1. amorphous SiO₂ surface with an OH density of 4.1 nm⁻², tetrakis(dimethylamido)hafnium adsorbed on a full inhibitor layer of butyl(dimethylamino)dimethylsilane (bound by SiMe2(nBu)(NMe2) + H* → SiC6H15* + C2H7N; 2.1 per nm²), 1.45 nm² supercell, gas pressure 10 Pa: transition-state theory on HSE06-D3(BJ)//r2SCAN+rVV10 (remark: not checked against measurements; one patch of a glass that a learned potential made; the slab has a lower form; with estimated vibrations) log10 of the equilibrium fractional coverage by the intact molecule, ignoring reactions (250 °C) -7.3
2. the aqueous equilibrium [TeOF4(OH)]⁻ + HF ⇌ [TeOF5]⁻ + H2O: DLPNO-CCSD(T)/CBS//B3LYP-D4 plus ωB97M-V/SMD solvation with no outer waters (remark: not checked against measurements, and ωB97M-V/SMD's mean absolute error on binding constants is 8.1 log units) log10 of the equilibrium constant at 25 °C 0.7
3. alpha-Al₂O₃ (space group R3̄c, no. 167), N interstitial (Nᵢ), defect charge 0, C1 point symmetry: HSE06 at r2SCAN's lattice bond length N-O (at the defect) 1.308 Å
4. polar Pca2_1 ZrO₂(001) slab between two NiAl(110) electrodes held at the same potential, 8 cation monolayers, single-domain state, abrupt contacts to CsCl-type NiAl strained onto the film, P defined relative to centrosymmetric cubic fluorite: PBEsol with a finer k-mesh on r2SCAN+rVV10 geometries (remark: the same calculation in r2SCAN+rVV10 missed its lab check; the electrode is strained by up to 7.8%; an electrode reconstructed; includes any change in the interface's bonding) change in the electron barrier on polarization switching (pointing away from the electrode minus toward it) 0.36 eV
5. amorphous InGaZnO₄ quenched at 270 K/ps, O atom (bonded to 1 In, 1 Ga and 2 Zn; 3.36 Å from the defect) at an O vacancy (charge +2; the missing O was bonded to 2 In and 1 Zn; nearest metals Zn at 2.0 Å, In at 2.5 Å, In at 2.6 Å, Zn at 2.8 Å and Zn at 3.0 Å): LAK on r2SCAN geometries (remark: such values missed their lab check; a learned potential made the glass; includes a lasting rearrangement of the glass) quadrupole coupling C_Q of ¹⁷O 4.76 MHz
6. SiH3(NMe2) adsorbed on bare β-Ga2O3(010), coverage 0.73 per nm², reacted: split into SiC2H8N (on Ga and O) and H (on Ga), 1 Si-H bond opened: rev-vdW-DF2//r2SCAN+rVV10 (remark: not checked against measurements; the surface is metastable, as it has a lower form; other products may be lower) reactive adsorption energy from the gas (negative if exothermic) -3.38 eV
7. H-terminated Si(001)-(2×1) stepped surface whose SB step edges are rebonded, reaction GeH2(g) + H* → GeH3* (insertion in a surface bond) at a surface Si atom that is rebonded to a step, 4.73 nm² slab cell: r2SCAN+rVV10 Ge-Si distance at the transition state (a bond that the reaction forms) 2.41 Å, Ge-H distance at the transition state (a bond that the reaction forms) 1.71 Å, Si-H distance at the transition state (a bond that the reaction breaks) 1.80 Å, lower bound on the transition state's imaginary frequency 266 cm-1
8. bare W(110) versus amorphous Si₃N₄ with surface densities of 4.3 nm⁻² NH₂ and 4.3 nm⁻² NH, initial uptake of bis(tert-butylimido)bis(dimethylamido)molybdenum after the inhibitor butanal (100 Pa; a layer with a one-molecule gap in each cell wherever it stays), at 10 Pa precursor: transition-state theory on rev-vdW-DF2//r2SCAN+rVV10 (no better than guessing on published processes) (remark: this method missed its lab check on sticking probabilities; first steps on ideal surfaces, not a film's selectivity; one patch of a glass that a learned potential made; the limits are for a further step that takes 1 s or no time; the slab has a lower form; this approach missed its lab check on selectivity; uptake on W(110) is rough) lower limit of log10 of the uptake rate on W(110) over that on Si3N4 (350 °C) -13.9, upper limit of log10 of the uptake rate on W(110) over that on Si3N4 (350 °C) -11.8
9. scission of a free HSCH₂CH₂SH molecule yielding two separate CH₂SH fragments, parent molecule: 1,2-ethanedithiol: r2SCAN-D4//ωB97X-D3(BJ) (remark: not checked against measurements) bond dissociation energy at 0 K 2.89 eV
10. structure with 2 atomic layers of bcc tungsten (110) sandwiched between fcc iridium (111) leads, bottom-to-top order, 15:14:15 commensurate interface supercell (surface cells per layer), max. strain 1.8%, layer-to-layer twist of close-packed rows 11°, then 11°, top electrode twinned with respect to the bottom one: r²SCAN (remark: an idealized interface) net Bader charge per area of the lower Ir -5.2 e/nm², net Bader charge per area of the W 10.3 e/nm², net Bader charge per area of the upper Ir -5.2 e/nm²
11. amorphous HfO2 with 6.7 OH per nm², HfI4 adsorbed on a full inhibitor layer of acetylacetone (enol) (bound by Hacac + OH* → C5H7O2* + H2O; 3.3 per nm²), less one molecule per cell,, 1.19 nm² cell: transition-state theory on HSE06-D3(BJ)//r2SCAN+rVV10 (remark: not checked against measurements; one patch of a glass that a learned potential made; with estimated vibrations) Arrhenius activation energy of molecular desorption (250 °C) 2.12 eV, log10 of the rate constant of molecular desorption in s⁻¹ (150 °C) -6.8, log10 of the rate constant of molecular desorption in s⁻¹ (250 °C) -1.9, log10 of the rate constant of molecular desorption in s⁻¹ (350 °C) 1.3
12. porous methylated silica glass (SiCOH) containing two CH3 groups per three Si (modeled by Si₂₇C₁₈O₄₅H₅₄), one HF molecule, static geometry at the minimum-energy site of one simulation cell, centre 2.65 Å from the closest atom of the guest-free glass, closest contact H···O = 1.66 Å: r2SCAN+rVV10 (remark: the glass is a bond-switching model) harmonic wavenumber of the guest with the glass held still (highest mode) 3500 cm-1, harmonic wavenumber of the guest with the glass held still (2nd highest mode) 780 cm-1, harmonic wavenumber of the guest with the glass held still (3rd highest mode) 700 cm-1, harmonic wavenumber of the guest with the glass held still (4th highest mode) 180 cm-1, harmonic wavenumber of the guest with the glass held still (5th highest mode) 50 cm-1, harmonic wavenumber of the guest with the glass held still (6th highest mode) 30 cm-1
13. interstitial carbon impurity in an asymmetric Σ75 coincidence boundary of fcc copper, (3 4̄ 0)/(2 1̄1 10), 52.2°, 70 sites prescreened with a machine-learned potential, this one at rank 1 from the most stable, 1.04 solute atoms per square nanometre: r²SCAN shortest C-Cu distance 2.02 Å, Bader charge of the C solute -1.03 e, Voronoi volume of the C solute 7.8 Å³
14. Nb₂F₅ (space group Im3̄m, no. 229): optB88-vdW//rev-vdW-DF2 (remark: not checked against measurements; has imaginary modes; open d shells are described poorly without a U) harmonic enthalpy of formation at 298 K (from solid Nb and F2 gas at 1 bar) -2.921 eV/atom
15. 4H-SiC (space group P63mc), Zn migration by the interstitial mechanism, path: the lowest for long-range travel within one plane, charge 0: PBEsol (remark: not checked against measurements) migration barrier 0.65 eV
16. amorphous 2:1:2 indium-gallium-zinc oxide, In atom (neighbours O at 2.06, 2.11, 2.12, 2.14 and 2.18 Å; nearest metal Zn at 3.00 Å; 4.64 Å from the defect) at an O vacancy (charge +1; the missing O was bonded to 3 In and 1 Zn; nearest metals In at 2.0 Å, Zn at 2.1 Å, In at 2.2 Å, In at 2.6 Å and Zn at 3.6 Å): r²SCAN (remark: a learned potential made the glass; this form is never the stable one in HSE06) net s spin on the atom (in its PAW sphere) 0.003 electrons, net p spin on the atom (in its PAW sphere) 0.003 electrons, net d spin on the atom (in its PAW sphere) 0.001 electrons